Crystal, Symmetry, System, Functional, Remark, "Activation energy for Ta-vacancy-mediated diffusion at equilibrium under Ta-rich conditions, referenced to the most stable site [eV]", "N-rich equilibrium activation enthalpy of diffusion via V_Ta, with its most stable site as the zero of energy [eV]"
hexagonal TaN, "P-6m2, #187", "Fe impurity, element-rich limits at μi = μi(pure element) or where a vacancy formation energy reaches zero, other compounds neglected", r2SCAN, this method missed its lab check, 6.34, 3.69